DFT results

kagome LuMn6Sn6 [P6/mmm], +1% biaxial strain in the (0001) plane
functional: MACE-MPA-0 (machine-learned potential)
E(ε) − E(0): 1.734 meV atom⁻¹
average of the two in-plane principal stresses (tension taken as positive): 1.485 GPa

SnSiGe2 [P3m1], +1% biaxial strain in the (0001) plane
functional: PET-OMAD-S (machine-learned potential)
E(ε) − E(0): 1.982 meV atom⁻¹
average of the two in-plane principal stresses (tension taken as positive): 1.257 GPa

ordered Mg0.5Zn0.5Al2O4 [F-43m], biaxially strained by +2.4% in the (001) plane
functional: rigid-ion Morse (force field)
E(ε) − E(0): 6.729 meV atom⁻¹
average of the two in-plane principal stresses (tension taken as positive): 4.665 GPa

Sb3GaSe4Te2, nanosheet, biaxially strained in plane by +1.5%
functional: PBE
E(ε) − E(0): 1.648 meV atom⁻¹
mean in-plane stress (σ_xx + σ_yy)/2 (negative in compression): 0.566 N/m

Mg2ZnO3 [P-3m1], -1% strain applied along the [0001] axis
functional: rigid-ion Morse (force field)
E(ε) − E(0): 0.804 meV atom⁻¹
uniaxial normal stress (compression negative): -2.735 GPa

WZ aluminum arsenide, biaxially strained by -3% in the (10-10) plane
functional: AM05
E(ε) − E(0): 19.13 meV atom⁻¹
average of the two in-plane principal stresses (tension taken as positive): -4.498 GPa

nickel titanate (NiTiO3) [R3c], biaxially strained by -2% in the (0001) plane
functional: PET-OMat-S (machine-learned potential)
E(ε) − E(0): 8.659 meV atom⁻¹
average of the two in-plane principal stresses (tension taken as positive): -6.851 GPa

Sc2AlN3 [P-3m1], -1% uniaxial strain along [11-20]
functional: PET-MAD-S 1.6 (machine-learned potential)
E(ε) − E(0): 1.285 meV atom⁻¹
uniaxial normal stress (compression negative): -4.061 GPa

beta-quartz silica, biaxially strained by +1% in the (11-20) plane
functional: LDA
E(ε) − E(0): 1.714 meV atom⁻¹
average of the two in-plane principal stresses (tension taken as positive): 2.096 GPa

Se [P3121], +1.5% biaxial strain in the (0001) plane
functional: PBE+D3(BJ)
E(ε) − E(0): 0.835 meV atom⁻¹
average of the two in-plane principal stresses (tension taken as positive): 0.408 GPa

TiTaRu2 [P4/mmm], biaxially strained by +1% in the (110) plane
functional: PET-MAD-S 1.6 (machine-learned potential)
E(ε) − E(0): 2.542 meV atom⁻¹
average of the two in-plane principal stresses (tension taken as positive): 2.654 GPa

TiCo2Al [P4/mmm], biaxially strained by +3% in the (110) plane
functional: MACE-MPA-0 (machine-learned potential)
E(ε) − E(0): 18.44 meV atom⁻¹
average of the two in-plane principal stresses (tension taken as positive): 7.970 GPa

zinc oxide (ZnO) [P42/mnm], (001) biaxial strain, ε_∥ = +1%, ε_⊥ = 0
functional: PW91
E(ε) − E(0): 1.746 meV atom⁻¹
average of the two in-plane principal stresses (tension taken as positive): 2.186 GPa

yttrium orthoaluminate (YAlO3) [R-3c], (0001) biaxial strain, ε_∥ = +1.5%, ε_⊥ = 0
functional: PET-MAD-S 1.6 (machine-learned potential)
E(ε) − E(0): 7.635 meV atom⁻¹
average of the two in-plane principal stresses (tension taken as positive): 7.756 GPa

WMo2N3 [C2/m], -1.2% strain applied along the [001] axis
functional: SevenNet-0 (machine-learned potential)
E(ε) − E(0): 3.134 meV atom⁻¹
uniaxial normal stress (compression negative): -8.037 GPa

Ba4Hf2ZrTiO12 [I4mm], -1.5% uniaxial strain along [100], other dimensions held
functional: PET-OMAD-S (machine-learned potential)
remark: doubtful
E(ε) − E(0): 3.219 meV atom⁻¹
uniaxial normal stress (compression negative): -5.054 GPa